DFT results

| Formula | Symmetry | Functional | Volume [Å³ per atom] |
|---|---|---|---|
| Sr2GaPbN | P21/m | r2SCAN+rVV10 | 25.8 |
| HgTiO3 | R3c | DFT-r2SCAN | 11.5 |
| AlGeS | R-3m, no. 166 | r2SCAN+D4 | 22.2 |
| V4S7 | C2/m, no. 12 | r2SCAN+rVV10 | 17.8 |
| Rb2Ba4Ti2O9 | I4/m | DFT-r2SCAN | 19.1 |
| GaSBr | R3m, no. 160 | HSE06+D3 | 24.2 |
| Li2CuPO4 | P3_221, no. 154 | DFT-HSE06 | 10.9 |
| NaSc6OsBr12 | R-3, no. 148 | DFT-r2SCAN | 28.0 |